Simulation summary

According to HSE06, Sc2MnAgC in P4/mmm, #123 (under uniaxial strain of +1.5% in the [001] direction) has a magnetic moment of 0.00 μ_B/atom.